At the r²SCAN level, vacancy-mediated migration of Cd in hexagonal molybdenum phosphide (P-6m2) (substitutional on the Mo site, paired with V_Mo) (remark: a structure wasn't relaxed in its final electronic state) shows a Bader charge of Cd in the lowest-energy configuration of 0.67 e, a magnetic moment of Cd in the lowest-energy state of 0 Bohr magnetons, a ground-state relaxation volume of 6.9 Å3, a d_min(Cd-P) in the lowest-energy configuration of 2.57 Å and a d_min(Cd-Mo) in the lowest-energy configuration of 3.15 Å.
At the rev-vdW-DF2 level, a bilayer of boron phosphide on MoSSe (Se-Mo-S from the bottom) sliding from AbA Bc to AbA Ca stacking (stacking listed bottom to top, anions in uppercase, layers strained to a common in-plane lattice constant) (remark: not checked against measurements) shows an in-plane lattice parameter a of 3.218 Å.
According to ωB97M-V/SMD//B3LYP-D4, TS1 (aqueous Ge–O cleavage by HF2⁻, Ge(OGeH3)(OH)2-OGeH3 cluster model of GeO2) (3 further explicit waters, etchant at 1 mol/L, associative path; at this point: Ge-F forms) has a Wiberg bond index of the Ge–O bond to the leaving group of 0.71, a partial charge on the central Ge from IAO population analysis of 1.73 e, an IAO charge on the leaving O of -0.93 e and a Wiberg bond order of the Ge–F bond being formed of 0.16.
At the ωB97M-V//ωB97X-D3(BJ) level, an intermediate in the insertion TiCl4(g) + SiHCl(g) → Ti(SiHCl2)Cl3(g) (off-pathway species, S = 0, with both reactant-side and product-side bonds) (remark: not checked against measurements) shows a relative enthalpy ΔH at 298 K (isolated reactants taken as zero) of -73.3 kJ mol⁻¹.
According to PBEsol, the band of the rock of GeH3 bonded to Ge (4 modes per cell) at the reacting site after the step Ge2H6(g) → GeH3* + GeH3* (at two bonded surface atoms (bare Ge and bare Ge)) on Si(110) surface with all other sites capped by H (1.3 nm² supercell) (remark: not checked against measurements; the product may have lower forms) has an absolute IR intensity A per cell (E-field perpendicular to the surface) of 1.9 km/mol.
According to harmonic transition-state theory on rev-vdW-DF2, the splitting of surface-bound AlCl3 into adsorbed AlCl2 and one chlorine adatom on the aluminum-terminated (110) face of Al3Ta precovered with 5.7 iodine atoms per square nanometer (1.4 nm² surface supercell) (remark: this method missed its lab check on clean surfaces' barriers; any barrier to entering the layer is left out; may be too fast, as any rise to the separated fragments isn't counted) has a log10(sr) at 300 °C, with sr the reactive sticking coefficient without blocking by the layer of -0.4.
At the HSE06 level, Sc on Si's site next to interstitial C in 4H-SiC (P63mc) (on the quasi-cubic site of Si, net spin 1 μB at charge 0 and 0 μB at charge -1, in a metastable form at charge -1) shows a configuration-coordinate difference ΔQ between the q = 0 and q = -1 equilibrium geometries of 1.11 amu^½ Å and a maximum atomic displacement between charge states 0 and -1 of 0.10 Å.
According to r²SCAN, Cl substituting for Si at the coincidence interface of C54 TiSi2(001) with N-terminated TiN(111) (substituting for Si 2.8 Å from the interface plane, one solute atom per 1.38 nm², matched at 7:19 surface cells, rotated by 4.2°, TiN strained by -3.1% and -3.6%, with a the shortest axis and c the longest) (remark: not checked against measurements; an idealized interface, with no sites tried inside the TiN; may depend strongly on the coverage) has an E_seg relative to a substitutional site in bulk TiSi2 (negative if bound) of -1.17 eV.
At the r²SCAN+rVV10//rev-vdW-DF2 level, adsorbed Al(CH3)2 on Al-terminated RuAl(100) carrying 5.6 pre-adsorbed Cl per nm² (1.07 nm² surface supercell) (remark: the same calculation in rev-vdW-DF2 missed its lab check on clean surfaces; the search may have missed a lower arrangement of the layer) shows an E_form (ref. Al(s), CH4(g), H2(g)) of -0.47 eV and an E_ads − E_ads(clean surface), positive if weaker of -1.35 eV.
According to HSE06 ΔSCF, an O atom (bonded to 3 Al at 1.71 to 1.95 Å; 2.1 Å from the defect's centre; 0.9 Å into the amorphous Al2O3 from the interface) at an O vacancy (charge +2; 1.9 Å into the amorphous Al2O3 from the interface) in a stack of amorphous Al2O3 film on a β-Ga2O3(-201) substrate (remark: atoms' shifts narrowly missed their lab check; one small model of the interface; the glass has partly ordered; includes this model's interface dipole) has a ΔBE of the O 1s level relative to the mean β-Ga2O3 line without the defect of 0.83 eV.
According to optB88-vdW on rev-vdW-DF2 geometries, an ordered monolayer of the amine C12H27N (R-NH2 → RNH2*, R = dodecyl) on bare Ti(0001) (3.85 molecules per nm², 2 per cell) (remark: not checked against measurements; r2SCAN+rVV10's magnetism here may be an artefact; without spin, though the layer may be magnetic) has a per-molecule reaction energy ΔEr (from the uncoated surface and gaseous reactant, ΔEr < 0 favorable) of -2.50 eV.
According to r²SCAN+rVV10 with PBEsol's Born charges and ε∞, a (110) superlattice of perovskite SrTiO3 and SrHfO3 (1 and 3 cation planes in turn, stress-free, space group P21, pseudocubic axes a ≤ b, single domain at 0 K and fixed strain) (remark: not checked against measurements; the cell is polar, so this may be a frozen ferroelectric's response; omits the quantum motion that keeps real SrTiO3 non-polar) has a smallest principal component of the static permittivity tensor of 26.6, an intermediate principal value of the static permittivity tensor of 32.8 and a largest principal zero-frequency dielectric constant of 37.3.
At the LAK on r²SCAN geometries level, an O atom (bonded to 1 In and 2 Ga; 3.22 Å from the defect) at interstitial H (charge +1; as a hydroxyl; nearest metals Ga at 2.4 Å, Ga at 2.5 Å, Ga at 2.6 Å, In at 2.8 Å and Ga at 2.8 Å) in amorphous In-Ga oxide (In:Ga = 1:5) (remark: such values missed their lab check; a learned potential made the glass) shows a C_Q(¹⁷O) of 4.90 MHz.
At the PBEsol on r²SCAN geometries level, Cd migration by the vacancy mechanism in Ta (Im-3m) (on Ta's site, paired with a vacancy of Ta) (remark: the same calculation in r2SCAN missed its lab check on differences between solutes) shows an Ea for diffusion, equilibrium cv of 3.91 eV and a Q at fixed vacancy concentration of 0.63 eV.
According to ωB97M-V/SMD//B3LYP-D4 with 12 explicit outer waters, the acid dissociation [Ce(C4H5O6)(H2O)6]²⁺ ⇌ [Ce(C4H4O6)(H2O)6]⁺ + H⁺ in water (ligand, in any protonation state: L-tartrate) (remark: this method missed its lab check; the method's mean absolute error on like measurements is 1.6 log units) has a pKa (25 °C) of 5.2 and a ΔrG⦵(25 °C) of 29.9 kJ mol⁻¹.
According to HSE06 ΔSCF on r²SCAN geometries, C incorporated on the O sublattice adjacent to Ga incorporated on the Hf sublattice in ordered Hf0.5Zr0.5O2 (Pc) (polar orthorhombic phase, Hf and Zr in alternate (001) planes, charge +3, on the O site with 2 Zr at 2.04 to 2.16 Å and 1 Hf at 2.13 Å, atom: O with 1 C at 1.43 Å, 1 Zr at 2.14 Å and 1 Hf at 2.26 Å, 1.4 Å from the defect) (remark: such values missed their lab check) has a ΔEB(O 1s) relative to the same site in the perfect lattice of 1.76 eV and a ΔEB(O 1s) relative to the perfect-crystal O site average of 1.99 eV.
According to LAK on r²SCAN geometries, an O atom (bonded to 3 In; to 4 In without the defect; 1.87 Å from the defect) at interstitial H (charge +1; as a hydroxyl; nearest metals In at 2.6 Å, In at 2.7 Å, In at 2.7 Å, In at 2.8 Å and In at 2.8 Å) in amorphous oxide of In and Zn in the atomic ratio 5:1 (remark: such values missed their lab check; a learned potential made the glass) has a C_Q(¹⁷O) of 3.82 MHz.
According to optB88-vdW//rev-vdW-DF2, the reaction WO2Cl2* → WO2Cl* + Cl* on Si-terminated tetragonal WSi2(112) precovered with 4.0 N(CH3)2 per nm² (1.24 nm² cell) (remark: the same calculation in rev-vdW-DF2 missed its lab check on clean surfaces' barriers; the saddle has no imaginary mode on a rigid slab; the surface itself rearranges; the layer rearranges into a higher form than its reference, and a lower one may exist) has a ΔETS relative to the clean surface (gas-phase reference for both) of 1.41 eV.
According to r²SCAN, Zr incorporated on the Al sublattice adjacent to a H interstitial in aluminum nitride (charge 0, Cs symmetry, local vibrational mode: the 3rd highest of 3) has a fraction of the mode's kinetic energy localized on the defect's H atom of 0.94, a squared amplitude of the normalised mass-weighted eigenvector on one N atom at a distance of 2.25 Å from the defect H of 0.02 and a tilt of the defect H atom's oscillation direction away from the c-axis of 14 deg.
According to optB88-vdW//rev-vdW-DF2, Al(MeCp) adsorbed on Al-terminated D023-ZrAl3(110) (remark: the same calculation in rev-vdW-DF2 missed its lab check) has an adsorption energy (negative values indicate binding) of -1.84 eV and an E_form (ref. Al(s), CH4(g), H2(g)) of 5.26 eV.
According to RPBE on r²SCAN geometries, dissolved Ir in NiSi (Pnma) (rich limits set by the pure elements or spontaneous vacancies, ignoring other compounds) (remark: the same calculation in r2SCAN missed its lab check; this route is in doubt) has an equilibrium activation energy for diffusion by the Si vacancy mechanism, relative to its most stable site (Ni-rich limit) of 2.58 eV and an activation energy for Si-vacancy-mediated diffusion at equilibrium under Si-rich conditions, referenced to the most stable site of 5.36 eV.
According to RPBE//r²SCAN+rVV10, the reaction N-H* + BCl3 → N-BCl2* + HCl (first ligand exchange) on α-cristobalite SiO2(101) surface with 4.9 NH2/nm² (1.63 nm² surface cell) (remark: r2SCAN+rVV10 missed its lab check on barriers; the surface is metastable, as it has a lower form) has a reaction barrier with respect to the adsorbed initial state of 0.61 eV, an energy of the transition state with respect to the infinitely separated reactants of -0.09 eV, a reverse energy barrier from the product state before desorption of 0.28 eV and an overall energy barrier including desorption (largest rise from any state to a subsequent one) of 0.61 eV.
At the r²SCAN level, vacancy-mediated migration of Ca in trigonal ditungsten carbide (P-31m) (substitutional on the W site, paired with V_W) (remark: this method missed its lab check) shows a Q at fixed vacancy concentration of 2.95 eV.
According to r²SCAN with half a core hole, an O atom (neighbours In at 2.11 Å (which has 5 O), In at 2.17 Å (5 O), In at 2.17 Å (6 O), In at 2.18 Å (6 O)) in amorphous In-Ga-Zn-O (In:Ga:Zn = 10:1:1) (pristine, quenched model 6, 1 eV broadening, energies calibrated against the measured ZnO peak) (remark: such values missed their lab check; a learned potential made the glass) has an O K-edge onset energy (σ = 0.25 Mb) of 531.85 eV, a centroid energy of the O K-edge absorption spectrum between 528 and 548 eV of 538.63 eV, an energy position of peak 1 of 4 in the O K-edge X-ray absorption near-edge structure of 533.9 eV, an O K-edge NEXAFS peak energy (2nd peak out of 4) of 537.6 eV, an energy of the 3rd of 4 peaks in the O K-edge XAS spectrum of 540.0 eV and an O K-edge XAS peak position (4th of 4 peaks) of 545.0 eV.